Computed values

MnZnB (Cmmm) was studied in DFT-HSE06 (remark: doubtful: it relaxed to a cell whose proportions differ from the given one's by over 8%), where its calculated electronic band gap equals 0.00 eV.

Sc3Cu2Si4 (C2/m) was studied in DFT-PBEsol, where its calculated electronic band gap equals 0.00 eV.

C16H4F6P2Se2 (P-1) (at 3 GPa) was studied in HSE06+D3, where its calculated electronic band gap equals 1.68 eV.

Cr3Fe (Pm-3n) was studied in HSEsol (remark: doubtful), where its calculated electronic band gap equals 0.00 eV.